Calculated properties

DFT-PBEsol run on tetragonal GeLa2MoO8 (I-4), point defect In_Ge, 1 in 5 finished: substitution energy = 2.88 eV